an extra In atom in amorphous sp²-bonded BN, charge +3, Fermi level at mid-gap, mean over cells' lowest sites; HSE06 on r2SCAN geometries (remark: not checked against measurements; the glass is a bond-switching model; the glass settled further in some cells; charge or spin leaves the guest in some cells; an electronic state is unsure; this method may prefer other sites); solution energy relative to a free indium atom: 2.06 eV
WC (#187), bound H–vacancy pair, with the vacancy on the W site,, H neighboring 1 C, incl. W vacancy formation, μ_H from H2(g), μ_W from pure W; PBEsol on rescaled r2SCAN geometries (remark: not checked against measurements); dissolution energy neglecting zero-point vibrations: 6.28 eV; solution energy E_sol with r²SCAN ZPE: 6.41 eV
TiAl (P4/mmm), interstitial B, most stable site, B next to 2 Al and 4 Ti, B taken from α-rhombohedral B; r2SCAN+rVV10 on rescaled r2SCAN geometries (remark: not checked against measurements; run without spin, though r2SCAN would give the crystal moments); dissolution energy neglecting zero-point vibrations: 0.09 eV
ZrB2 (#191), Al_B defect, rich limits from the elemental reference phases or the onset of spontaneous vacancy formation, neglecting secondary compound phases; RPBE on r2SCAN geometries (remark: not checked against measurements; may not be converged with the cell's size); Al impurity formation energy in the Zr-rich limit, referenced to bulk Al: 1.83 eV; Al impurity formation energy in the B-rich limit, referenced to bulk Al: 3.32 eV
TiSi2 (#70), Co_Si defect; RPBE on r2SCAN geometries (remark: not checked against measurements); E_sol(Co), μ_Co = E_bulk(Co), μ_Si = E_bulk(Si): 1.31 eV
Ta2N (#162), Mo_Ta defect; PBEsol on r2SCAN geometries (remark: not checked against measurements); E_sol(Mo), μ_Mo = E_bulk(Mo), μ_Ta = E_bulk(Ta): 0.97 eV
amorphous Si44N62H26 (a model of SiN:H at 20 at.% H concentration), one Ar atom, at the minimum-energy site of one simulation cell, centre 3.26 Å from the closest atom of the guest-free glass, closest contact Ar···H = 3.26 Å; rev-vdW-DF2 on r2SCAN+rVV10 geometries (remark: not checked against measurements; the glass is a bond-switching model); E_sol (vs. free gas, < 0 if bound): -0.30 eV
SiO2 (amorphous, low density), one Cl2 molecule, at the minimum-energy site of one simulation cell, centre 3.52 Å from the closest atom of the guest-free glass, closest contact Cl···O = 2.91 Å; PBE0-D3(BJ) on r2SCAN+rVV10 geometries (remark: not checked against measurements; the glass is a bond-switching model); E_sol (vs. free gas, < 0 if bound): -0.50 eV
CoSi2 (#225), Ti_Co defect, rich limits from the elemental reference phases or the onset of spontaneous vacancy formation, neglecting secondary compound phases; r²SCAN (remark: not checked against measurements); Ti impurity formation energy in the Co-rich limit, referenced to bulk Ti: 2.15 eV; Ti impurity formation energy in the Si-rich limit, referenced to bulk Ti: 0.92 eV
lanthanum interstitial in amorphous Al2SiO5, charge state 0, ground-state site in each structural model, averaged over models; HSE06 on r2SCAN geometries (remark: not checked against measurements; a learned potential made the glass; charge or spin leaves the guest in some cells); solution energy relative to a free lanthanum atom: -4.42 eV
TaSi2 (#180), Cu_Si defect, rich limits from the elemental reference phases or the onset of spontaneous vacancy formation, neglecting secondary compound phases; PBEsol on r2SCAN geometries (remark: not checked against measurements); Cu impurity formation energy in the Ta-rich limit, referenced to bulk Cu: 0.05 eV; Cu impurity formation energy in the Si-rich limit, referenced to bulk Cu: 0.92 eV
niobium interstitial in amorphous Ti42C17N41, largest interstitial voids as initial sites, relaxed, arithmetic mean over sites; r²SCAN (remark: not checked against measurements; a learned potential made the glass); solution energy relative to bulk Nb: -0.94 eV